Calculated properties

Within HSE, Cs$_2$HfCl$_5$F (I4mm, No. 107) is found to have a calculated direct band gap of 5.55 eV, a calculated E$_g$ (with SOC) of 5.52 eV and a calculated smallest direct gap including spin–orbit coupling (SOC) of 5.52 eV.